crystal  space group  case  functional  result  observed
monoclinic NaFeSnO4  P21/c, #14  -  r2SCAN+U  computed least direct gap 2.69 eV  -
orthorhombic Ca3In2O6  Pbam, #55  -  HSE06 hybrid DFT  volume 13 Å³ per atom  -
orthorhombic Rh2Se3  Pbcn, #60  -  r2SCAN+rVV10  density 8.11 g/cm³; energy above competing phases -17 meV/atom; cohesive energy 4.47 eV/atom; states at Fermi level 0.06 per eV per atom  -
monoclinic Ba3Ag8  C2/m, #12  -  r2SCAN meta-GGA  bulk modulus 37 GPa  -
InP  -  -  AMSET without the carriers' screening of phonons (r2SCAN's bands fitted to HSE06's, with spin-orbit coupling)  mobility of electrons at 600 K by AMSET 688 cm²/(V s); peak power factor with electrons at 600 K by AMSET 8.3 μW/(cm K²); Seebeck coefficient with 10¹⁹ electrons per cm³ at 600 K by AMSET -118 μV/K; peak figure of merit with electrons at 600 K for an assumed lattice 0.38; mobility of electrons at 600 K by AMSET along the second-best axis 688 cm²/(V s); rate at which polar phonons scatter electrons in the pure crystal at 600 K 23.0 per ps  -
monoclinic BaFe(PO4)F2  P21/c, #14  -  r2SCAN+U  net magnetic moment 0.0 μB per atom  -
Ba3SnN  P4/mmm  -  HSE06 hybrid DFT  volume 34 Å³ per atom  -
tetragonal Cs2CdSnTe4(110) surface  I-42m, #121  -  r2SCAN meta-GGA  ionization potential 3.3 eV  -
rhombohedral Ta2MnAl3  R-3m, #166  -  Meep, on r2SCAN  wire-grid extinction ratio at 365 nm 30.6 dB; wire-grid transmittance at 365 nm 65 %  -
trigonal ZrSe2  P-3m1, #164  -  strained cells' levels (r2SCAN, without spin-orbit coupling)  electrons' deformation potential 3.2 eV  -
cubic Ag2TiIn  Fm-3m, #225  -  r2SCAN meta-GGA  largest atomic moment 1.00 μB; magnetisation 0.00 T; size of the spin polarisation at Fermi level 0.00 %; lead of parallel spins over the best other order -52 meV per magnetic atom  -
monoclinic IrSb2  P21/c, #14  -  r2SCAN meta-GGA  shear modulus 82 GPa; Young's modulus 204 GPa  -
orthorhombic Sr2LaTa3O11  Immm, #71  -  r2SCAN meta-GGA  density 7.04 g/cm³; energy above competing phases 24 meV/atom; cohesive energy 7.06 eV/atom  -
orthorhombic FeIrO4  Cmmm, #65  -  r2SCAN meta-GGA  net magnetic moment 0.5 μB per atom  -
Zr3FeN  Cmcm  (131) surface  r2SCAN meta-GGA  surface energy 2.0 J/m²  -
tetragonal Zr5VSb2  I4/mcm, #140  -  r2SCAN meta-GGA  computed band gap 0.0 eV  -
Np2C3  I-43d  -  r2SCAN meta-GGA  share of sunlight that a flat surface absorbs 48 %; transmittance of daylight through a film 200 nm thick 0.00 %; plasmonic quality −ε1/ε2 at 555 nm 0.01; reflectance at 555 nm 48 %  -
trigonal AlSiCN  P3m1, #156  -  r2SCAN+rVV10  bulk modulus 219 GPa  -
CdZnGe2P4  I-4  (102) surface  r2SCAN+rVV10  surface energy 1.0 J/m²  -
wurtzite ZnS  P63mc, #186  -  HSE06 hybrid DFT  computed least direct gap 3.50 eV  band gap 3.91 eV (2H, 2 K, gap at Gamma)
trigonal GaAlN2  P3m1, #156  -  Boltzmann equation in r2SCAN  share of the lattice thermal conductivity that is tunnelling between modes at 300 K by the Boltzmann equation in r2SCAN 0.00 %; ratio of the best direction's lattice thermal conductivity to the worst's at 300 K by the Boltzmann equation in r2SCAN 1.60; lattice thermal conductivity in its worst direction at 300 K by the Boltzmann equation in r2SCAN 133.16 W/(m K); mean width of the phonons, as a share of their frequency, at 300 K by the Boltzmann equation in r2SCAN 0.30 %; mean lattice thermal conductivity at 300 K by the Boltzmann equation in r2SCAN 186.63 W/(m K); mean lattice thermal conductivity in r2SCAN at 300 K in grains of 20 nm 19.6 W/(m K)  -
VCoAs  Pnma  -  DFT (PBEsol)  volume 12 Å³ per atom  -
tetragonal In3SbTe2  I4/mmm, #139  -  r2SCAN+rVV10  bulk modulus 54 GPa  -
Sc5Pt3  P63/mcm  -  r2SCAN+rVV10, with independent particles  film's extinction coefficient k at 365 nm 2.00; film's refractive index n at 365 nm 2.75  -